According to DFT (r2SCAN), Ba2RhAg2 (space group C2/m) has an elastic constant (C11) of 40.8 GPa, an elastic constant (C12) of 23.3 GPa, an elastic constant (C13) of 25.4 GPa, an elastic constant (C22) of 53.5 GPa, an elastic constant (C23) of 25.7 GPa and an elastic constant (C33) of 53.6 GPa.
According to r2SCAN+rVV10, AuGaTe3 (space group P-1) has a nearest neighbours (Ga–Te) of 2.59 Å and a nearest neighbours (Au–Te) of 2.68 Å.
At the DFT (r2SCAN) level, YSc2 (space group C2/m) shows a mean Bader basin volume (Y) of 30.3 Å³ and a mean Bader basin volume (Sc) of 25.8 Å³.
According to r2SCAN+rVV10, Li2HgGa2Br6 (space group P-1) has a calculated band gap of 2.87 eV.
According to DFT (r2SCAN), Ba3Pd8Pt (space group R-3m) has a states at the Fermi level per eV per atom of its element (Ba 5d) of 0.14, a states at the Fermi level per eV per atom of its element (Pd 4d) of 0.96 and a states at the Fermi level per eV per atom of its element (Pt 5d) of 1.03.
According to DFT (r2SCAN), CaH2P4O12 (space group P21/c) has a nearest neighbours (H–O) of 1.01 Å, a nearest neighbours (P–O) of 1.47 Å and a nearest neighbours (Ca–O) of 2.28 Å.
According to DFT (r2SCAN), BaMoO4 (space group Pnma) has an electrons per atom (filled shells, Ba 5p) of 6.0, a band centre from the valence band top (filled shells, Ba 5p) of -9.79 eV, an electrons per atom (filled shells, Mo 4d) of 3.5, a band centre from the valence band top (filled shells, Mo 4d) of -3.19 eV, an electrons per atom (filled shells, O 2p) of 4.9 and a band centre from the valence band top (filled shells, O 2p) of -1.50 eV.
At the DFT (r2SCAN) level, CaLaMg14 (space group P-6m2) shows a width of hyperbolic range of 0.00 eV and a mean interband ε2 from 800 to 2500 nm of 78.
At the r2SCAN+rVV10 level, Al(OH)2Br·2H2O (space group C2/c) shows a field gradient Vzz (Al) of -1.48 ×10²¹ V/m², a field gradient's asymmetry (Al) of 0.50, a quadrupole coupling size (Al) of 5.25 MHz, a highest NQR line (Al) of 1.51 MHz, a field gradient Vzz (Br) of -3.00 ×10²¹ V/m² and a field gradient's asymmetry (Br) of 0.78.
According to r2SCAN+rVV10, C15H11Cl2NO4 (space group P-1) has an electrons per atom (filled shells, C 2p) of 2.7, a band centre from the valence band top (filled shells, C 2p) of -4.95 eV, an electrons per atom (filled shells, H 1s) of 0.6, a band centre from the valence band top (filled shells, H 1s) of -5.74 eV, an electrons per atom (filled shells, O 2p) of 4.5 and a band centre from the valence band top (filled shells, O 2p) of -3.77 eV.
At the DFT (r2SCAN) level, Na4YSc3Se8 (space group R-3m) shows an electron density of states mass of 1.5 m_e, an effective density of conduction states at 300 K of 4.7e+19 per cm³, a distance to the next conduction band of 0.00 eV, a hole mass of 0.65 m_e, a hole density of states mass of 1.4 m_e and an effective density of valence states at 300 K of 4.3e+19 per cm³.
According to DFT (r2SCAN), LaWON2 (space group P21/c) has a nearest neighbours (W–N) of 1.92 Å, a nearest neighbours (W–O) of 2.11 Å and a nearest neighbours (La–O) of 2.48 Å.
According to r2SCAN+U, ZnVP2O7 (space group P-1) has a field gradient Vzz (Zn) of -7.83 ×10²¹ V/m², a field gradient's asymmetry (Zn) of 0.15, a quadrupole coupling size (Zn) of 23.1 MHz, a highest NQR line (Zn) of 6.90 MHz, a field gradient Vzz (V) of 4.23 ×10²¹ V/m² and a field gradient's asymmetry (V) of 0.74.
According to DFT (r2SCAN), Sr5Pd2Ge (space group I4/mcm) has a nearest neighbours (Pd–Pd) of 2.74 Å, a nearest neighbours (Sr–Pd) of 3.23 Å and a nearest neighbours (Sr–Ge) of 3.45 Å.
At the DFT (r2SCAN) level, CoS2 (space group C2/m) shows a states at the Fermi level of 0.20 per eV per atom.
According to DFT (r2SCAN), BaCrIO6 (space group P312) has a field gradient Vzz (Ba) of -15.4 ×10²¹ V/m², a field gradient's asymmetry (Ba) of 0.00, a quadrupole coupling size (Ba) of 87.7 MHz, a highest NQR line (Ba) of 43.9 MHz, a field gradient Vzz (Cr) of 1.62 ×10²¹ V/m² and a field gradient's asymmetry (Cr) of 0.02.
According to r2SCAN+U, Y2FeO5 (space group Pnma) has a bulk modulus of 149 GPa.
At the DFT (r2SCAN) level, Ca4Zn3Ga (space group R-3m) shows an electrons per atom (filled shells, Zn 3d) of 10, a band centre from the Fermi level (filled shells, Zn 3d) of -7.20 eV, an electrons per atom (filled shells, Ga 4s) of 1.7, a band centre from the Fermi level (filled shells, Ga 4s) of -5.75 eV, an electrons per atom (filled shells, Ga 4p) of 3.5 and a band centre from the Fermi level (filled shells, Ga 4p) of -1.25 eV.
At the r2SCAN+rVV10 level, C11H10Cl2N2O9 (space group P21212) shows a quadrupole coupling size (Cl) of 0.671 MHz and a highest NQR line (Cl) of 0.367 MHz.
According to DFT (r2SCAN), BaMg8Al4 (space group I4/mmm) has a permittivity at 633 nm (ε1) of -23 and a permittivity at 633 nm (ε2) of 24.
At the r2SCAN shifted to the HSE06 gap level, IrSi3P3 (space group P21) shows a refractive index at 589 nm (nearly perpendicular to the bc plane) of 4.09, a refractive index at 589 nm (along b) of 4.13 and a refractive index at 589 nm (at 10° from c) of 4.23.
According to r2SCAN+rVV10, LaRhBr (space group R-3m) has an electrons per atom (filled shells, Br 4p) of 5.3 and a band centre from the Fermi level (filled shells, Br 4p) of -4.21 eV.
According to DFT (r2SCAN), Zr2BeAs (space group P21/m) has a mean interband ε2 from 800 to 2500 nm of 20.
According to DFT (r2SCAN), TlLa(SeO3)2 (space group C2/c) has a r2SCAN gap without the coupling of 4.10 eV.